Calculated properties

## FeCoPtNi intermetallic (space group R3m)
r²SCAN results
remark: doubtful: it includes the strain energy of another functional's geometry
formation energy per atom: -0.01 eV/atom

## Co2PdPtNi2 intermetallic (space group P3m1), (2+2) SL
PBEsol results
formation energy per atom: 0.05 eV/atom

## Au2AgIn intermetallic (space group Pmm2)
PBE+D4 results
formation energy per atom: -0.13 eV/atom

## GdPtBi intermetallic (space group F-43m)
PET-OMat-S (machine-learned potential) results
formation energy per atom: -0.99 eV/atom